Calculated properties

| compound | case | theory | remark | Bader effective charge of the In being attacked [e] | net Bader charge on the departing O [e] |
|---|---|---|---|---|---|
| amorphous phase of In₂O₃ | reaction In-O + HBr → In-Br + H-O of one molecule with one In-O bond, at one 2.07 Å bond picked for a low transition state and for a low product, with the attacked In bonded to 5 O, and the leaving O to 3 In at angles of 93° and 115° to the bond, before the molecule comes | r2SCAN+rVV10 | a learned potential made the glass | 1.88 | -1.25 |